formula & system & functional & remark & total-energy change from the pristine slab per charge pair introduced at the surfaces, with HF as reactant and H$_{2}$O as product (negative = exothermic) [eV] & change in ionization potential relative to the bare film (from the bulk VBM, averaged over both surfaces) [eV] \\
\hline
Pca2_1 ZrO$_{2}$ (001) slab in vacuum (3 cation layers) & c as polar axis, F⁻ bound to the positive polar surface and F on O sites of the negative one, areal density 1 per 27 Å² each & HSE06 on r2SCAN+rVV10 geometries & not checked against measurements; the bare film is only metastable & -3.781 & 0.00 \\